DFT-r2SCAN gives orthorhombic Au$_3$Cu$_5$ (Cmmm, no. 65) (under biaxial strain of +1.2% in the (001) plane) a distance from Cu to its farthest first-shell neighbor of 2.809 Å and a strain along the (001) plane normal of -1.706 %.